[r2SCAN] Mg9NiAu6 (No. 221): shear modulus = 30 GPa, E = 80 GPa
[HSE06] BiCuOTe (P4/nmm): total magnetic moment per atom = 0.00 μB per atom
[r2SCAN] Na4Zr3O8 (P4132): energy gain on self-trapping of an excess electron = 0.73 eV, depth of the electron polaron state below the conduction band minimum = 2.00 eV, Zr-site electron polaron level below the conduction band edge = 2.00 eV
[r2SCAN] Ba3PtZrSe3S3 (No. 9): bulk modulus = 40 GPa
[r2SCAN] RuP2O6 (No. 15): bulk modulus = 82 GPa
[r2SCAN] LiAlGeSiN4 (No. 7): density = 3.87 g/cm^3, energy relative to competing phases = 11 meV/atom, cohesive energy of the solid = 5.17 eV/atom
[r2SCAN+rVV10] Bi3B4Br5 (No. 1): atomic volume = 26.7 Å³ per atom
[r2SCAN+rVV10] Ba2(O2)5 (C2/m): bulk modulus = 37 GPa